Computed values

Crystal; Space group; Case; Theory; Remark; Work function [eV]
hafnium monosilicide; Pnma; (101) facet, outer planes as cut: Si/Si/HfSi/Hf at depths of 0.0/0.8/1.2/2.3 Å, axes: 6.9 × 3.8 × 5.2 Å; rev-vdW-DF2; not checked against measurements; 5.1